Zr6VSb2 [P31m], Si substituting for Sb, 1 in 6 | r2SCAN+rVV10 | density of states within about 0.4 eV of the Fermi level 0.807 states/eV per atom
HfTiN2 [P-3m1] | LDA | density of states within about 0.4 eV of the Fermi level 0.357 states/eV per atom
rhombohedral MnPbZnMgO6 [R3] | HLE16 (remark: doubtful) | hole mass (harmonic mean over directions) 4.130 m_e
wolframite-type magnesium tungsten oxide, substitutional copper on the magnesium site, 12.5% Cu substitution | HISS | calculated widest gap near the Fermi level 4.555 eV | calculated gap between filled and empty levels 4.555 eV | net spin moment of the cell 1 μB | largest spin moment on one atom 0.838 μB; vs expt.: undoped MgWO4 (wolframite, P2/c): band gap 4.06 eV (direct, optical absorption)
triclinic Al6Ni4PtIr [P1], substitutional mercury on the aluminum site (site 4 of 6), 1/18 substitution | optB88-vdW (remark: doubtful: it includes the strain energy of another functional's geometry) | substitution energy 2.37 eV
monoclinic Al3InN4 [P21], substitutional silicon on the nitrogen site (site 1 of 4), 1/16 substitution | HSE | calculated widest gap near the Fermi level 1.099 eV | calculated gap between filled and empty levels 1.073 eV | net spin moment of the cell 1 μB | largest spin moment on one atom 0.282 μB
triclinic Zn2Hg3Mg2Te7 [P1] | HSE | calculated widest gap near the Fermi level 1.274 eV | calculated gap between filled and empty levels 1.274 eV
rhombohedral Ga2InB2P5 [R3m], (11-20) surface plane, thickness t = 3.6 Å | r²SCAN | surface energy 0.39 J/m²
Ba2LaRuO6 [R-3], neutral Co interstitial, 30-atom cell | GGA-PBEsol (remark: not the ground state) | net spin moment of the cell 8 μB | largest spin moment on one atom 1.513 μB
orthorhombic ZnNi8Si2 [Immm], (001) surface plane, thickness t = 10.6 Å | GGA-PBEsol | density of states within about 0.2 eV of the Fermi level 1.058 states/eV per atom
cubic CrNaCs2F6 [Fm-3m], (110) surface plane, thickness t = 12.2 Å | r2SCAN+rVV10 | surface energy 0.55 J/m²
cubic ZnLa2Mg [Fm-3m], (110) surface plane, thickness t = 8.0 Å | HSE (remark: doubtful: it includes the strain energy of another functional's geometry) | surface energy 0.77 J/m²